First-principles data

Calculations on SiN(C(CH3)(NCH3))(CH3) on Co/Si-terminated CoSi2(110) with optB88-vdW//rev-vdW-DF2 (remark: the same calculation in rev-vdW-DF2 missed its lab check) yield a formation energy ΔE_f with respect to gaseous CH4, NH3, SiH4 and H2 of 2.35 eV.

Calculations on a H interstitial defect paired with substitutional vanadium on the Si site in 4H-SiC (energetically preferred configuration in each charge state) with HSE06 (remark: not checked against measurements) yield a lowest diagonal component of the elastic dipole tensor in its principal axes, for charge state +2 and a Fermi level at the valence band edge (positive if it swells the crystal) of 2.7 eV, an intermediate principal value of the force dipole tensor (elastic dipole, positive for dilation of the crystal) in the +2 charge state, E_F at the valence band top of 12.9 eV and a maximum principal elastic dipole, charge +2, E_F − E_VBM = 0 (positive for expansion) of 12.9 eV.

Calculations on an O atom (bonded to 1 In, 1 Ga and 1 Zn; 2.75 Å from the defect) at an O vacancy holding one H (charge +1; as H on metal; the missing O was bonded to 1 In and 2 Ga; nearest metals Ga at 1.8 Å, In at 2.3 Å, Zn at 2.8 Å, Zn at 2.8 Å and Zn at 3.1 Å) in amorphous 1:2:1 indium-gallium-zinc oxide with HSE06 on r2SCAN geometries (remark: such values missed their lab check; a learned potential made the glass) yield a ¹⁷O quadrupolar coupling constant C_Q of 5.41 MHz.

With r2SCAN+rVV10//rev-vdW-DF2, we obtain for acac adsorbates on Ni2Al3(10-11) with Al termination (1.93 nm² cell, acac: acetylacetonate) (remark: not checked against measurements; the surface itself rearranges; at best metastable in rev-vdW-DF2; a forced packing, past saturation) an adsorbate formation energy, averaged over all adsorbates at 4.7/nm², with respect to CH4(g), H2O(g) and H2(g) of 4.42 eV.

Calculations on an O atom (bonded to 3 Ga; 2.99 Å from the defect) at interstitial H (charge -1; as H on metal; nearest metals Ga at 1.6 Å, Zn at 2.7 Å, Ga at 3.1 Å, Ga at 3.2 Å and Zn at 3.3 Å) in amorphous 1:4:1 indium-gallium-zinc oxide with r²SCAN (remark: such values missed their lab check; a learned potential made the glass; usually not the lowest form at this charge) yield a ¹⁷O quadrupolar coupling constant C_Q of 4.94 MHz and an EFG asymmetry parameter η of 0.63.

With r2SCAN on HSE06 geometries, we obtain for the (Hf_{Zr}–Ge_{Zr}) defect complex in baddeleyite (ZrO2) (charge -1, spin 1/2, about C1 symmetry, nucleus: O with 1 Ge at 1.84 Å and 2 Zr at 2.10 to 2.18 Å, 1.84 Å from the atom with the most spin) (remark: this charge is never the stable one) an electric quadrupole interaction constant eQV_zz/h of O-17 of -4.50 MHz and a net spin within the atom's Voronoi cell of 0.077 electrons.

Calculations on polar Pca2₁ Hf0.5Zr0.5O2 with cation-site fractions of 9.38% Y and 9.38% V (mechanically free, single Hf13Zr13Y3V3O64 SQS, monodomain, long axis as 1, polarization as 3, sign of P taken from the fluorite reference) with PBEsol (remark: not checked against measurements; the polar phase is strongly distorted) yield an elastic stiffness coefficient c11 (Voigt notation) of 223 GPa, an elastic stiffness coefficient c22 (Voigt notation) of 318 GPa, an elastic stiffness coefficient c33 (Voigt notation) of 345 GPa, an elastic stiffness coefficient c23 (Voigt notation) of 120 GPa, an elastic stiffness coefficient c13 (Voigt notation) of 74 GPa and an elastic stiffness coefficient c12 (Voigt notation) of 81 GPa.

With LC-ωPBE-D3(BJ)/SMD//B3LYP-D4, we obtain for Si–N bond cleavage in the silicon nitride cluster model Si(NHSiH3)(OH)2-NHSiH3 by F⁻ with NH4⁺ in aqueous solution (3 more waters included explicitly, 1 mol dm⁻³ etchant with its components already associated, proceeds associatively) (remark: this method missed its lab check) a G_rel of the product complex (25 °C, reference: infinitely separated reactants) of -1.6 kJ/mol.

With RPBE, we obtain for O migration along the Ti-terminated Al(111)/TiN(111) coincidence interface (13:12 supercell match, relative rotation 16.1°, with the strain (-1.7% and -1.7%) applied to TiN) (remark: the same calculation in r2SCAN missed its lab check; an idealized interface) a ΔE_sub of O relative to the most stable O state there of 0.34 eV and an energy difference between interstitial O and the most stable state of O there of 0.00 eV.

With RPBE//rev-vdW-DF2, we obtain for the transfer of one chlorine atom from Si2Cl6* to the surface, leaving SiCl2SiCl3*, on Co/Si-terminated CoSi(100) at an initial coverage of 20.5 Co* per nm² (supercell area of 1.17 nm²) (remark: further bonds break past the saddle) a transition-state energy referenced to the vapour-phase reactant of 1.22 eV.

With HISS + one-dimensional multiphonon theory with HSE06 coupling, we obtain for the point defect F_{O} in hexagonal GeO2 (M_tot = 1 μ_B at q = 0, M_tot = 0 μ_B at q = -1, metastable state at q = 0) (remark: one charge is never the lowest (negative U); it has rearranged away from the named sites; one vibration describes it poorly; near or past the s-wave limit, so it only shows fast capture; such values missed their lab check badly, and real capture can be far faster) a direct MPE electron capture cross section at room temperature (initial charge 0) of 6.2e-13 cm².

With harmonic transition-state theory on RPBE//rev-vdW-DF2, we obtain for the decomposition of Ni(CH2CHCH2)2* to Ni(CH2CHCH2)* + CH2CHCH2* on N(CH3)2-covered Ni/Si-terminated NiSi(111) at 2.6 N(CH3)2/nm² (supercell area of 1.16 nm²) (remark: the layer rearranges into a higher form than its reference, and a lower one may exist; any barrier to entering the layer is left out; no saddle was found on the path; may be too fast, as any rise to the separated fragments isn't counted) a log10 γ (reaction probability per gas-phase collision with the surface, no blocking by the layer, 300 °C) of -16.5.